Calculations on hexagonal ScPt2In in No. 194 with WC yield a DOS within ~0.2 eV of EF of 0.602 states/eV per atom. Calculations on orthorhombic BaSrO4 in No. 65 (biaxially strained by +1% in the (100) plane) with r²SCAN+D4 (remark: without LO-TO splitting) yield a highest Γ-point phonon frequency of 921 cm-1.